Simulation summary

When the (112̄0) RuTlF₆ surface (R3̄m, No. 166) (3.8 Å slab) is calculated with DFT-LDA, the largest local magnetic moment (spin contribution) is 1.925 μ_B.
When a (110)-cut slab of ordered Zr₀.₅Ti₀.₅O₂ (~7 Å thick ({100} of the parent tetragonal lattice)) is calculated with HSEsol, the calculated direct gap E_g,dir is 4.258 eV.